crystal & system & functional & remark & total energy relative to the wurtzite structure [meV per formula unit] \\
\hline
layered hexagonal (held flat) Al0.67Sc0.33N with Ca on 8.33% of the cation sites and Hf on 8.33% of the cation sites & stress-free, one quasi-random Al24Sc16Hf4Ca4N48 cell & HSE06 on r2SCAN+rVV10 geometries & not checked against measurements & 51.5 \\
rock salt Zn0.67Mg0.33O with S on 2.08% of the anion sites & stress-free, Zn32Mg16O47S SQS supercell, one configuration & HSE06 on r2SCAN+rVV10 geometries & the same calculation in r2SCAN+rVV10 missed its lab check & 140.7 \\
GaN:Nd (25 cat%), layered hexagonal structure with the layers fixed flat & stress-free, Ga36Nd12N48 SQS supercell, one configuration & DFT-LDA & not checked against measurements & 350.7 \\
zinc-blende-type Al0.75Sc0.25N alloyed with Ca and Hf at cation fractions of 8.33% and 8.33%, respectively & stress-free, Al28Sc12Hf4Ca4N48 SQS supercell, one configuration & DFT (r2SCAN) & not checked against measurements & 125.9 \\